1. clean Ru(0001) surface, reaction HfI4 → HfI3* + I* at a full inhibitor layer of ethanol (bound by EtOH → C2H5O* + ½ H2; 5.7 per nm²), less one molecule per cell,, slab cell with a surface area of 1.57 nm²: r²SCAN+rVV10 (remark: the inhibitors move aside, over an unknown barrier) Bader charge of the reacting Ru atom at the transition state -0.07 e, Bader charge of the reacting Hf atom at the transition state 1.97 e, Bader charge of the reacting I atom at the transition state -0.22 e